Calculated properties

| crystal | symmetry | method | result | experimental value |
|---|---|---|---|---|
| iron(II) diphosphate (Fe2P2O7) | P21/c | r2SCAN+U shifted to the HSE06 gap | refractive index in the long-wavelength limit 1.72; clamped-ion dielectric permittivity ε(∞) 2.96; real refractive index (589 nm) 1.74; Δn (long-wavelength limit) 0.036; birefringence at a wavelength of 589 nm 0.039; Abbe no. 54 | - |
| SrMg2Al2N4 | Cm | r2SCAN shifted to the HSE06 gap | n (E ∥ b, λ = 589 nm) 2.16; refractive index n for 589 nm light polarised at 16° to the c axis 2.21; real part of the refractive index at 589 nm with the electric field 28° off the a axis 2.23 | - |
| La6CuTe5 | C2/m | r2SCAN+rVV10 | ρλ along the worst axis 44.0 ×10⁻¹⁶ Ω m² | - |
| BeP2 | P21/c | r²SCAN | shear modulus 67.9 GPa; tensile modulus 162 GPa; ν 0.19; crystallographic density D_x 2.42 g/cc; modulus of hydrostatic compression 86.8 GPa; A_U 0.16 | BeP2 (phase not stated): density 2.49 g/cm³ |